compound; space group; method; E_f [eV atom⁻¹]
InLu3S6; R3, #146; SevenNet-0 (machine-learned potential); -1.66